Calculated properties

AlIrTaLi (space group F-43m) by r²SCAN -> theoretical smallest valence-to-conduction band separation at the same k-point 1.60 eV, theoretical band gap with SOC 0.59 eV
NiPSe3 (space group R-3) by r2SCAN+rVV10 -> elastic constant C11 133 GPa, elastic constant C12 34.3 GPa, elastic constant C13 9.0 GPa, elastic constant C33 31.8 GPa, elastic constant C44 7.9 GPa, elastic constant C14 0.0 GPa
InIrRhSc (space group F-43m) by r²SCAN -> Drude plasma energy ħΩ_p 3.07 eV, Fermi-surface rms average of v_F 5.37 ×10⁵ m/s, figure of merit ρ_0λ 32.8 ×10⁻¹⁶ Ω m²
AuLaBaS3 (space group Pnma) by r2SCAN+rVV10 -> ΔE_hull 40 meV/atom, crystal binding energy relative to isolated atoms 5.13 eV atom⁻¹, density 6.31 g cm⁻³, energy of formation including the spin-orbit interaction -1.879 eV atom⁻¹
LiNbO3 (lithium metaniobate) (space group P4mm) by r²SCAN -> splitting of the top two valence bands 0.00 eV
K3NpO6H2 (space group Pccn) by r²SCAN -> formation energy -2.11 eV atom⁻¹
RuLi2NaF6 (space group R3) by r²SCAN -> net spin moment 0.10 μ_B/atom
CrMoB2 (space group I-4m2) by r²SCAN -> formation energy -0.46 eV atom⁻¹